crystal & symmetry & case & theory & heat of formation [eV/atom] & expt. \\
\hline
Li2CaTe2 & P-3m1 & no spin & r2SCAN meta-GGA & -1.49 & - \\
Mg$_6$Ge$_2$C$_3$ & C2/m & - & HSE06 hybrid DFT & -0.02 & - \\
sodium scandium titanium oxide NaScTi$_2$O$_6$ & R-3 & - & r2SCAN meta-GGA & -3.23 & - \\
FeSb$_2$ (iron diantimonide) & Pnnm & spin polarization neglected & r2SCAN meta-GGA & 0.14 & FeSb2 (Pnnm): formation enthalpy = -15.1 kJ/mol (298 K) \\
WRh$_2$ intermetallic & P2$_1$/m & - & r2SCAN meta-GGA & -0.23 & - \\
Sn$_5$P$_{12}$S$_5$ & Pm & - & r2SCAN+rVV10 & -0.21 & - \\
KNaTeS$_2$ & Cmc2$_1$ & - & r2SCAN+rVV10 & -0.89 & - \\
LiMgIrSn intermetallic & F-43m & - & r2SCAN+rVV10 & -0.48 & - \\